1. orthorhombic LuF₃: r2SCAN+rVV10 V/N 11.3 Å³/atom
2. manganese beryllium nitride Mn₃Be₂N [C2/m, monoclinic]: r2SCAN+rVV10 magnetic moment 0.00 μB per atom
3. CoOF [Pmn21]: r2SCAN+U maximal altermagnetic spin-splitting energy 0.27 eV, average altermagnetic (AM) splitting of opposite-spin bands 0.063 eV, stabilization energy of the best altermagnetic state over the best non-altermagnetic state 17.6 meV per magnetic atom
4. cesium silver copper fluoride Cs₂AgCuF₈ [Immm, orthorhombic]: r2SCAN+rVV10 V/N 16.9 Å³/atom